{"formula": "Ta3Nb4VN8", "sg": "#8", "xc": "r²SCAN", "formation energy [eV per atom]": -1.32}
{"formula": "TiSiO4", "sg": "Cmmm", "case": "on the lattice of SnSiO4", "xc": "GGA-PBEsol", "remark": "without LO-TO splitting", "highest zone-center phonon frequency [cm⁻¹]": 753}
{"formula": "Gd3Pt4Au7", "sg": "Pnnm", "xc": "PBE+U", "lattice constant a [Å]": 9.190, "lattice constant b [Å]": 13.96, "lattice constant c [Å]": 4.529}
{"formula": "zinc-blende ZnS", "sg": "#216", "xc": "Stillinger-Weber (force field)", "energy relative to the P63mc structure [meV/atom]": -0.03}
{"formula": "ordered Mg0.5Zn0.5GeO3", "sg": "#146", "xc": "HSE", "calculated band gap [eV]": 4.93}
{"formula": "AlB3N4", "sg": "#12", "xc": "HSE", "calculated band gap [eV]": 4.01}
{"formula": "CuCo3", "sg": "#187", "xc": "r²SCAN", "net magnetic moment [μB per atom]": 1.34}
{"formula": "La2O3 (lanthana)", "sg": "#191", "case": "(0001) in-plane biaxial strain of -1%", "xc": "r²SCAN", "calculated smallest direct gap [eV]": 2.408, "lab value": "La2O3 (C-form, Ia-3): optical gap = 5.6 eV (film, onset of strong absorption, UV absorption edge)"}